PET-OMat-S (machine-learned potential) predicts that tetragonal Fe4 Ni3 Pd2 Pt1 (space group P4mm, No. 99) has an isotropic shear modulus μ (Hill approximation) of 74.15 GPa, a VRH-averaged elastic modulus E of 195.4 GPa, an elastic constant C11 of 313.2 GPa, an elastic constant C12 of 76.20 GPa, an elastic constant C13 of 147.3 GPa and an elastic constant C33 of 241.8 GPa.
PBEsol predicts that a (100) film of ScZrIn (about 8 Å thick) has an electron work function of 3.16 eV.
HISS+SOC predicts that frankdicksonite (barium difluoride) has a theoretical band gap of 9.74 eV. Measurements on BaF2 (Fm-3m) find a band gap of 10.5 eV.
r2SCAN gives a neutral missing selenium atom (5-fold site) in monoclinic Hf2 Se3 (space group P21/m, No. 11) (supercell of 30 atoms) a theoretical energy separation between the highest filled and lowest empty states of 0.000 eV.
r2SCAN-L gives monoclinic Fe3 S4 Tl2 (space group C2/m, No. 12) a DOS near EF (about ±0.4 eV) of 0.765 states/eV per atom.
r2SCAN gives the neutral magnesium self-interstitial in half-Heusler MgPtSn (supercell of 24 atoms) a greatest distance moved by any host atom of 0.141 Å.
optB88-vdW gives the (100) surface of CaTiF6 (space group C2/m) (8.2 Å film) an electron affinity χ of 4.90 eV.
PBEsol gives the (001) surface of HfZrCuSi4 (space group Cmcm) (7.3 Å film) an electron work function of 4.37 eV.
r2SCAN+D3(BJ) predicts that monoclinic Ga5 In1 Se5 Te1 (space group Cm, No. 8) has a theoretical band gap of 1.12 eV.
r2SCAN predicts that Ag substituting for Nb in LiNbO2 (space group P63/mmc) (1 in 8) has a lattice parameter a of 2.935 Å, a unit-cell edge length c of 10.41 Å, a ⟨dNN⟩ (dopant site, 6-fold coordination) of 2.285 Å and a volume change per atom of 1.930 %.
vdW-DF predicts that FeIr2Pd (space group R-3m) has a DOS near EF (about ±0.2 eV) of 1.023 states/eV per atom, an average vF of 4.392 10⁵ m/s, a spin polarization around the Fermi energy of 15.05 % and a largest local spin magnetic moment μ_spin of 2.324 Bohr magnetons.
PBEsol gives nitrogen substituting for oxygen (2-fold site) in orthorhombic O4 Sb1 Ta1 (space group Pnna, No. 52) (3.12% N substitution) a cell spin magnetic moment of 1 Bohr magnetons and a largest local spin magnetic moment μ_spin of 0.415 Bohr magnetons.